When PtSi (I4/mcm) is calculated with r²SCAN, the average DOS within approximately ±0.2 eV of the Fermi level is 0.168 states/eV per atom.